Simulation summary

Within HISS, the (110) surface of Ti2MnIn in P4/mmm (8.5 Å film) is found to have a work function φ of 4.60 eV.